First-principles data

| Crystal | System | Functional | Remark | Mole fraction at T(P_vap = 1 Torr) |
|---|---|---|---|---|
| gaseous Ga2(C5H4N)2(Me)4 in the saturated vapor over solid Ga2(C5H4N)2(Me)4 (C5H4N has SMILES [c-]1ccccn1) | molecular crystal, space group C2/c, 4 formula units per primitive cell, an ordered model of a disordered crystal | r2SCAN+rVV10//rev-vdW-DF2 | the same calculation in rev-vdW-DF2 missed its lab check on differences between like compounds; melting and decomposition are ignored | 1 |